Simulation summary

wurtzite AlN in P63mc, No. 186, Zr dopant on an Al site complexed with a Mg dopant on an Al site, charge -1, spin 1/2, about Cs symmetry, nucleus: N with 3 Al at 1.86 to 1.87 Å and 1 Zr at 2.25 Å, 2.25 Å from the atom with the most spin
functional: r2SCAN on HSE06 geometries
¹⁴N quadrupole coupling constant e²qQ/h: 0.32 MHz
∫(ρ↑ − ρ↓) dV over the atom's Voronoi cell: 0.051 electrons

hexagonal GaN, Be dopant on a Ga site complexed with an As dopant on a N site, charge 0, spin 1/2, about Cs symmetry, nucleus: N with 1 Be at 1.73 Å and 3 Ga at 1.94 to 1.98 Å, 3.02 Å from the atom with the most spin
functional: PBEsol on HSE06 geometries
remark: the sign means little, as η is near 1
¹⁴N quadrupole coupling constant e²qQ/h: -0.91 MHz

BN in F-43m, Mg on B's site next to interstitial H, charge +1, spin 1/2, about Cs symmetry, nucleus: N with 3 B at 1.52 Å and 1 Mg at 1.86 Å, with the most spin
functional: hybrid DFT (HSE06)
remark: probably depends on the cell's size; the sign means little, as η is near 1
¹⁴N quadrupole coupling constant e²qQ/h: 0.23 MHz
η_EFG: 0.94